At the r2SCAN+U level, FeTaO₄ in Cmm2, No. 35 shows a valence-band effective DOS at 300 K of 1.5e+20 cm⁻³, a separation of the two highest valence bands in the VBM spin channel of 0.07 eV and an energy distance to the opposite-spin VBM of 0.05 eV. At the r2SCAN+U level, Co2MnPaO6 in P1 shows a valence-band effective DOS at 300 K of 3.7e+19 cm⁻³, a separation of the two highest valence bands in the VBM spin channel of 0.49 eV and an energy distance to the opposite-spin VBM of 0.36 eV. According to r2SCAN+U, Mg₂MnVO₆ in P1, No. 1 has a valence-band effective DOS at 300 K of 4e+19 cm⁻³, a separation of the two highest valence bands in the VBM spin channel of 1.22 eV and an energy distance to the opposite-spin VBM of 1.50 eV. At the r2SCAN+U level, CaFe₃O(PO₄)₃ in P2₁/m, No. 11 shows a valence-band effective DOS at 300 K of 4.1e+20 cm⁻³, a separation of the two highest valence bands in the VBM spin channel of 0.00 eV and an energy distance to the opposite-spin VBM of 0.03 eV. At the r2SCAN+rVV10 level, MnFeS₂ in P4̄m2, No. 115 shows a valence-band effective DOS at 300 K of 7e+20 cm⁻³, a separation of the two highest valence bands in the VBM spin channel of 0.83 eV and an energy distance to the opposite-spin VBM of 0.70 eV. According to r2SCAN+U+rVV10, KTiVBr₆ in C2/c, No. 15 has a valence-band effective DOS at 300 K of 1e+21 cm⁻³, a separation of the two highest valence bands in the VBM spin channel of 0.00 eV and an energy distance to the opposite-spin VBM of 1.64 eV. At the r2SCAN level, Cs2NbF6 in C2/m shows a valence-band effective DOS at 300 K of 1.9e+21 cm⁻³. According to r2SCAN+U, BaLa₃Ti₄O₁₂ in P1, No. 1 has a valence-band effective DOS at 300 K of 2e+20 cm⁻³, a separation of the two highest valence bands in the VBM spin channel of 0.06 eV and an energy distance to the opposite-spin VBM of 0.07 eV. According to r2SCAN+U, InAlVF₆ in P312, No. 149 has a valence-band effective DOS at 300 K of 1.4e+21 cm⁻³, a separation of the two highest valence bands in the VBM spin channel of 0.00 eV and an energy distance to the opposite-spin VBM of 2.02 eV. At the r2SCAN+U level, V₄OF₁₁ in P1, No. 1 shows a valence-band effective DOS at 300 K of 9.9e+20 cm⁻³ and a separation of the two highest valence bands in the VBM spin channel of 0.02 eV. At the r2SCAN+U level, MnPdRuO₆ in C2/c, No. 15 shows a valence-band effective DOS at 300 K of 7.5e+19 cm⁻³, a separation of the two highest valence bands in the VBM spin channel of 0.01 eV and an energy distance to the opposite-spin VBM of 0.08 eV. According to r2SCAN+rVV10, C₁₂H₃₂Cl₂CuN₄O₈ in P1̄, No. 2 has a valence-band effective DOS at 300 K of 8e+20 cm⁻³, a separation of the two highest valence bands in the VBM spin channel of 1.72 eV and an energy distance to the opposite-spin VBM of 1.52 eV.